First-principles data

A Hg atom occupying an Al lattice site in α-alumina (No. 167) (charge 0, spin 1/2, about C1 symmetry, nucleus: O with 3 Al at 1.80 to 1.92 Å and 1 Hg at 2.09 Å, 2.83 Å from the atom with the most spin) was studied in hybrid DFT (HSE06), where its isotropic ¹⁷O hyperfine coupling a equals -2.47 MHz, its axial ¹⁷O hyperfine coupling b (A∥ = a + 2b) equals -7.09 MHz, its quadrupole coupling eQVzz/h of ¹⁷O equals 2.50 MHz, its field-gradient asymmetry η equals 0.57, its net spin on the atom (in its Voronoi cell) equals 0.035 electrons and its net s spin on the atom (in its PAW sphere) equals 0.001 electrons.
Within hybrid DFT (HSE06), Tc on Hf's site in monoclinic HfO2 (P21/c) (charge -1, spin 1, about C1 symmetry, nucleus: O with 1 Tc at 2.00 Å and 2 Hf at 2.04 to 2.07 Å, 2.0 Å from the atom with the most spin) is found to have an isotropic ¹⁷O hyperfine coupling a of -1.20 MHz, an axial ¹⁷O hyperfine coupling b (A∥ = a + 2b) of -3.35 MHz, a quadrupole coupling eQVzz/h of ¹⁷O of -2.34 MHz, a field-gradient asymmetry η of 0.66, a net spin on the atom (in its Voronoi cell) of 0.064 electrons and a net p spin on the atom (in its PAW sphere) of 0.028 electrons.
Within hybrid DFT (HSE06), the O self-interstitial paired with a Ti atom occupying a Zr lattice site in monoclinic zirconia (charge +1, spin 1/2, about C1 symmetry, nucleus: O with 3 Zr at 2.05 to 2.15 Å and 1 O at 2.36 Å, 2.36 Å from the atom with the most spin) is found to have an isotropic ¹⁷O hyperfine coupling a of -19.4 MHz, an axial ¹⁷O hyperfine coupling b (A∥ = a + 2b) of -13.6 MHz, a quadrupole coupling eQVzz/h of ¹⁷O of 0.92 MHz, a field-gradient asymmetry η of 0.31, a net spin on the atom (in its Voronoi cell) of 0.077 electrons and a net s spin on the atom (in its PAW sphere) of 0.003 electrons.